Calculated properties

Formula, Functional, Remark, "Surface reaction energy ΔE, each adsorbate in its own cell [eV]"
the reaction SiCl4* → SiCl3* + Cl* on Si-terminated HfSi(210) (axes b < c < a), r2SCAN+rVV10//rev-vdW-DF2, not checked against measurements, -2.12